DFT results

Al$_3$Au$_2$IrZrHf$_2$ [Amm2], substitutional Nb on the Zr site, 1 in 4; r2SCAN+D3(BJ)-ATM; substitutional energy 1.23 eV
K2HgTe2 [Ibam], Sb substituting for Te, 1 in 12; optPBE-vdW; M$_{tot}$ per cell 1.001 μB; highest spin moment of any atom 0.272 μB
SnGe4C [Cm], (010) surface, 7.6 Å film; EV93; EA 3.85 eV
Ni$_3$PdB$_2$ [Fmm2]; r2SCAN; mean atomic volume 9.4 Å³/atom
Nb$_2$ScB$_6$ [P$\bar{3}$1m], neutral Sc vacancy, 54-atom cell; LDA; D(E) averaged from about 0.4 eV below to about 0.4 eV above E$_F$ 0.197 states/eV per atom
HfZr2S6, sheet; MS1; computed maximum gap around the Fermi energy 1.646 eV; computed ε(lowest unoccupied) − ε(highest occupied) 1.646 eV
AuCu5 [P-62m]; N12; D(E) averaged from about 0.4 eV below to about 0.4 eV above E$_F$ 0.297 states/eV per atom
Au$_4$Si [C222$_1$]; r2SCAN; E$_f$ -0.02 eV atom⁻¹